Calculated properties

compound, space group, case, functional, remark, formation energy per atom [eV per atom]
SnSi3C4, P-43m, -, DFT (PBEsol), -, 0.12
orthorhombic Sn5S4Se, Immm, -, DFT (r2SCAN), doubtful: it includes the strain energy of another functional's geometry, -0.39
monoclinic In2GeSiO7, Cm, -, DFT (PBEsol), -, -2.03
rhombohedral WNb2TaGe4, R3m, -, PW91, doubtful: it includes the strain energy of another functional's geometry, 0.17
HfZrSi2O8, C222, -, DFT (PBEsol), -, -3.09
rhombohedral NiPt3O4, R-3, -, PBE+U, -, -0.70
rhombohedral Cu4Co, R-3m, -, MS2, doubtful: it includes the strain energy of another functional's geometry, 0.02
trigonal Zr3SSe5, P3m1, -, SevenNet-0 (machine-learned potential), doubtful: it includes the strain energy of another functional's geometry, -1.35
tetragonal PbLa2GeO6, P4/mmm, -, MACE-MPA-0 (machine-learned potential), -, -2.03
cubic Al2Ta, Fm-3m, -, DFT (r2SCAN), -, 0.58
rhombohedral Sc4InN5, R-3m, -, DFT (PBE), -, -1.43
rhombohedral Nb2Li16N8O, R-3, -, PW91, doubtful: it includes the strain energy of another functional's geometry, -0.93
Be4TeSe7, F-43m, -, MACE-MPA-0 (machine-learned potential), -, -0.35
cubic BiHfLaKO6, F-43m, -, vdW-DF-C09, doubtful: it includes the strain energy of another functional's geometry, -2.53
orthorhombic NaNS2, Imm2, -, MACE-MPA-0 (machine-learned potential), doubtful: it relaxed to a cell whose proportions differ from the given one's by over 8%, -0.03
rhombohedral AlIn4P5, R3m, -, DFT (r2SCAN), doubtful: it includes the strain energy of another functional's geometry, -0.42
rhombohedral ScBN2, R-3m, -, DFT (LDA), -, -0.63
monoclinic Nb3AsP2, Cm, "Cm ordering, 42% unlike pairs", DFT (PBE), doubtful: it includes the strain energy of another functional's geometry, -0.91
tetragonal SnSi4C5, I-4, -, revPBE+SOC, doubtful: it includes the strain energy of another functional's geometry, -0.02
trigonal InB2As2P, P3m1, -, DFT (PBE), doubtful: it includes the strain energy of another functional's geometry, 0.02
tetragonal HfSi5N8, I-4, -, PET-MAD-S 1.6 (machine-learned potential), -, -1.20
YCrO3, R-3c, -, DFT (LDA), not the ground state, -3.09
orthorhombic W2SO9, Cmmm, -, DFT (PBEsol), doubtful: it includes the strain energy of another functional's geometry, -1.50
LaAgO3, R-3c, started as R-3c, revPBE, -, -1.58